{"compound": "bare Rh(111) slab", "system": "C atom (bonded to 3 H and Si) of intact adsorbed SiMeCl3, adsorption density 1.01 nm⁻²", "method": "r2SCAN ΔSCF on r2SCAN+rVV10 geometries", "remark": "its lab check passed, but had no case like this; at best metastable, as a reacted form is lower", "C 1s core-level binding energy relative to EF (calibrated against one experimental peak) [eV]": 284.62}
{"compound": "Co(CH2CHCH2)(CO)3(ads) → Co(CH2CHCH2)(CO)2(ads) + CO(ads) on CoSi2(111) (Si termination, Co precoverage 6.1 nm⁻²)", "system": "slab cell with a surface area of 1.49 nm²", "method": "harmonic transition-state theory on RPBE//rev-vdW-DF2", "remark": "the barrier may be far too high, as the path may not begin at the reactant's lowest pose; may be too fast, as any rise to the separated fragments isn't counted", "log10 of the probability of reaction per surface impingement from the gas at 300 °C": -2.8}
{"compound": "V_O near the a-ZrO2/a-SiO2 interface", "system": "a-SiO2 side, 1.4 Å from interface 2, local coordination 2 Si + 1 Zr", "method": "DFT-HSE06", "remark": "one site in one model; one charge is only metastable; not converged with the cell's size; this method missed its lab check", "defect level (0/-1) above EV of a-ZrO2 [eV]": 5.17, "conduction band minimum of amorphous ZrO2 minus the (0/-1) charge transition level [eV]": -0.11, "defect level (0/-1) above EV of a-SiO2 [eV]": 5.64, "conduction band minimum of amorphous SiO2 minus the (0/-1) charge transition level [eV]": 1.83}
{"compound": "hexagonal gallium nitride", "system": "complex of an As dopant on a N site and a Mn dopant on a Ga site, charge +1, spin 3/2, about Cs symmetry, nucleus: Ga with 4 N at 1.92 to 1.98 Å, 2.88 Å from the atom with the most spin", "method": "DD-PBE0 on HSE06 geometries", "⁶⁹Ga quadrupole coupling constant [MHz]": 16.6, "net unpaired spin inside the atomic Voronoi polyhedron [electrons]": 0.004}
{"compound": "amorphous In-Ga-O with In:Ga = 2:1", "system": "In atom (with a share of the trapped electrons; neighbours O at 2.11, 2.14, 2.29, 2.37 and 2.38 Å; nearest metal In at 2.89 Å; 1.94 Å from the defect) at an O vacancy (charge 0; the missing O was bonded to 3 In; nearest metals In at 1.6 Å, In at 1.9 Å, In at 2.3 Å, In at 3.3 Å and In at 3.5 Å)", "method": "r2SCAN ΔSCF", "remark": "not checked against measurements; a learned potential made the glass", "In 3d binding energy relative to the average for indium in the defect-free film [eV]": -0.42}
{"compound": "amorphous Ga-Zn-O with Ga:Zn = 2:1", "system": "O atom (bonded to 3 Ga at 1.82 to 1.91 Å), quenched, defect-free, sample ID 7", "method": "DFT-r2SCAN", "remark": "such values missed their lab check; a learned potential made the glass", "oxygen-17 quadrupolar coupling C_Q [MHz]": 6.06, "η (EFG)": 0.38}
{"compound": "amorphous Ga-Zn-O with Ga:Zn = 5:1", "system": "Ga atom (bonded to 4 O at 1.79 to 1.87 Å), quenched, defect-free, sample ID 7", "method": "DFT-r2SCAN", "remark": "such values missed their lab check; a learned potential made the glass", "⁷¹Ga quadrupolar coupling constant C_Q [MHz]": -16.7, "η (EFG)": 0.54}
{"compound": "a single Ru adatom at a close-packed step of Pt(100)", "method": "r2SCAN+rVV10", "distance to the closest Pt atom at the foot of the step [Å]": 2.56, "qB at the foot of the step [e]": 0.58, "unsigned Hirshfeld atomic spin moment at the foot of the step [μ_B]": 2.70}